| Crystal | Symmetry | System | Functional | Remark | Result |
|---|---|---|---|---|---|
| Al₃In₂As₃Sb₂ | Cm | - | PBEsol+D3(BJ) | - | harmonic mean of the directional hole effective masses 0.136 m_e; mixing energy relative to In₅As₃Sb₂ and Al₅As₃Sb₂ in the Cm structure 11.31 meV/atom |
| CrSiTe₃ | R3̄ | - | PBE+D3(BJ) | doubtful: the gap is so narrow that the bands may be inverted | harmonic mean of the directional hole effective masses 0.630 m_e |
| BaSO₃ | Pnma | - | PBEsol | - | harmonic mean of the directional hole effective masses 3.309 m_e |
| scandium copper telluride (ScCuTe₂) | P3m1 | - | PBE | doubtful: the gap is so narrow that the bands may be inverted | harmonic mean of the directional hole effective masses 0.351 m_e |
| beta-GaS | P6₃/mmc | 2D sheet, 2-layer-thick film | PBE+D3(BJ) | doubtful | harmonic mean of the directional hole effective masses 4.282 m_e |
| sodium tantalum niobium oxide (Na₂TaNbO₆) | R3m | - | PBE | doubtful | harmonic mean of the directional hole effective masses 1.647 m_e |
| ordered CdSe₀.₂Te₀.₈ | Cm | - | PW91 | - | harmonic mean of the directional hole effective masses 0.151 m_e |
| In4AlN5 | C2/m | - | PBEsol | - | harmonic mean of the directional hole effective masses 0.501 m_e; Voigt–Reuss–Hill shear modulus 113.9 GPa; E_VRH 285.3 GPa; Hill-averaged Poisson ratio 0.252; polycrystalline P-wave velocity 6.600 km s⁻¹ |
| ordered InSe₀.₅S₀.₅ | R3m | 2D sheet, 2-layer-thick film | LDA | doubtful | harmonic mean of the directional hole effective masses 2.243 m_e |
| Hf₂Zr₂S₄TeSe₃ | P1 | - | PBEsol | - | harmonic mean of the directional hole effective masses 1.721 m_e |
| ordered Cd₀.₅Mg₀.₅Cl₂ | C2/m | 2D sheet, 3-layer-thick film | PBE+D3(BJ) | doubtful | harmonic mean of the directional hole effective masses 1.786 m_e |
| Na₂NbSbO₆ | R3 | - | LDA | doubtful | harmonic mean of the directional hole effective masses 2.674 m_e |
| Cs₂NaLiSiO₄ | P1 | - | PBE | doubtful | harmonic mean of the directional hole effective masses 6.223 m_e |
| Ti₃F₆Br₅Cl | C2 | - | PBE+D3(BJ) | - | harmonic mean of the directional hole effective masses 1.204 m_e; maximum phonon frequency at Γ (simulation cell) 578.7 cm^-1 |
| Mg₂Zn₂SSeTe₂ | Pm | - | AM05 | doubtful | harmonic mean of the directional hole effective masses 0.422 m_e |
| PbHfSi₃O₉ | P6̄c2 | - | LDA | - | harmonic mean of the directional hole effective masses 1.136 m_e |